{"formula": "gaseous MoF(NH2)⁺", "case": "quartet, cation of: amidofluoromolybdenum", "xc": "ωB97X-D3(BJ)", "Hirshfeld charge on the Mo atom [e]": 1.04, "Hirshfeld charge on the F atom [e]": -0.18, "Hirshfeld charge on the amido ligand [e]": 0.14, "Hirshfeld spin population on the Mo atom": 2.93, "Hirshfeld spin population on the F atom": 0.10, "Hirshfeld spin population on the amido ligand": -0.02}
{"formula": "gaseous MoCpF", "case": "name: (cyclopentadienyl)fluoromolybdenum", "xc": "ωB97X-D3(BJ)", "Hirshfeld charge on the Mo atom [e]": 0.50, "Hirshfeld charge on the cyclopentadienyl ligand [e]": -0.19, "Hirshfeld charge on the F atom [e]": -0.31, "Hirshfeld spin population on the Mo atom": 1.74, "Hirshfeld spin population on the cyclopentadienyl ligand": 0.22, "Hirshfeld spin population on the F atom": 0.04}
{"formula": "gaseous MoCl(CO)2⁻", "case": "triplet, anion of: dicarbonylchloromolybdenum", "xc": "ωB97X-D3(BJ)", "Hirshfeld charge on the Mo atom [e]": 0.18, "Hirshfeld charge on the Cl atom [e]": -0.45, "Hirshfeld charge on each carbonyl ligand [e]": -0.37, "Hirshfeld spin population on the Mo atom": 1.83, "Hirshfeld spin population on the Cl atom": 0.02, "Hirshfeld spin population on each carbonyl ligand": 0.08}
{"formula": "gaseous MoFCl2⁺", "case": "triplet, cation of: dichlorofluoromolybdenum", "xc": "ωB97X-D3(BJ)", "Hirshfeld charge on the Mo atom [e]": 1.00, "Hirshfeld charge on the F atom [e]": -0.10, "Hirshfeld charge on each Cl atom [e]": 0.05, "Hirshfeld spin population on the Mo atom": 1.77, "Hirshfeld spin population on the F atom": 0.00, "Hirshfeld spin population on each Cl atom": 0.12}
{"formula": "gaseous MoCl2I⁻", "case": "quintet, anion of: dichloroiodomolybdenum", "xc": "ωB97X-D3(BJ)", "Hirshfeld charge on the Mo atom [e]": 0.26, "Hirshfeld charge on each Cl atom [e]": -0.43, "Hirshfeld charge on the I atom [e]": -0.40, "Hirshfeld spin population on the Mo atom": 3.57, "Hirshfeld spin population on each Cl atom": 0.14, "Hirshfeld spin population on the I atom": 0.15}
{"formula": "gaseous MoMeF5⁺", "case": "doublet, rearranged, cation of: pentafluoro(methyl)molybdenum", "xc": "ωB97X-D3(BJ)", "Hirshfeld charge on the Mo atom [e]": 1.20, "least positive Hirshfeld charge on one F atom [e]": -0.14, "most positive Hirshfeld charge on one F atom [e]": -0.06, "Hirshfeld spin population on the Mo atom": 0.79, "lowest Hirshfeld spin population on one F atom": 0.01, "highest Hirshfeld spin population on one F atom": 0.08}
{"formula": "gaseous MoFCl⁺", "case": "quartet, cation of: chlorofluoromolybdenum", "xc": "ωB97X-D3(BJ)", "Hirshfeld charge on the Mo atom [e]": 1.08, "Hirshfeld charge on the F atom [e]": -0.13, "Hirshfeld charge on the Cl atom [e]": 0.06, "Hirshfeld spin population on the Mo atom": 2.89, "Hirshfeld spin population on the F atom": 0.06, "Hirshfeld spin population on the Cl atom": 0.05}
{"formula": "gaseous MoCl5(NHMe)", "case": "name: pentachloro(methylamido)molybdenum", "xc": "ωB97X-D3(BJ)", "Hirshfeld charge on the Mo atom [e]": 0.73, "least positive Hirshfeld charge on one Cl atom [e]": -0.19, "most positive Hirshfeld charge on one Cl atom [e]": -0.11, "Hirshfeld charge on the methylamido ligand [e]": 0.06}
{"formula": "gaseous MoCp(CO)", "case": "name: carbonyl(cyclopentadienyl)molybdenum", "xc": "ωB97X-D3(BJ)", "remark": "a ground state's spin is unsure", "Hirshfeld charge on the Mo atom [e]": 0.40, "Hirshfeld charge on the cyclopentadienyl ligand [e]": -0.13, "Hirshfeld charge on the carbonyl ligand [e]": -0.27, "Hirshfeld spin population on the Mo atom": 0.92, "Hirshfeld spin population on the cyclopentadienyl ligand": 0.12, "Hirshfeld spin population on the carbonyl ligand": -0.03}
{"formula": "gaseous MoCl4(OH)", "case": "name: tetrachloro(hydroxo)molybdenum", "xc": "ωB97X-D3(BJ)", "Hirshfeld charge on the Mo atom [e]": 0.74, "least positive Hirshfeld charge on one Cl atom [e]": -0.24, "most positive Hirshfeld charge on one Cl atom [e]": -0.12, "Hirshfeld charge on the hydroxo ligand [e]": -0.08, "Hirshfeld spin population on the Mo atom": 0.78, "lowest Hirshfeld spin population on one Cl atom": 0.05}
{"formula": "gaseous MoO2Cl2(NMe3)⁻", "case": "doublet, anion of: dichlorodioxo(trimethylamine)molybdenum", "xc": "ωB97X-D3(BJ)", "Hirshfeld charge on the Mo atom [e]": 0.65, "Hirshfeld charge on each O atom [e]": -0.46, "least positive Hirshfeld charge on one Cl atom [e]": -0.41, "most positive Hirshfeld charge on one Cl atom [e]": -0.35, "Hirshfeld charge on the trimethylamine ligand [e]": 0.02, "Hirshfeld spin population on the Mo atom": 0.75}
{"formula": "gaseous Mo(NtBu)2(NMe2)2⁺", "case": "doublet, cation of: bis(tert-butylimido)bis(dimethylamido)molybdenum", "xc": "ωB97X-D3(BJ)", "Hirshfeld charge on the Mo atom [e]": 0.76, "Hirshfeld charge on each tert-butylimido ligand [e]": -0.09, "least positive Hirshfeld charge on one dimethylamido ligand [e]": 0.06, "most positive Hirshfeld charge on one dimethylamido ligand [e]": 0.37, "Hirshfeld spin population on the Mo atom": -0.11, "lowest Hirshfeld spin population on one tert-butylimido ligand": 0.01}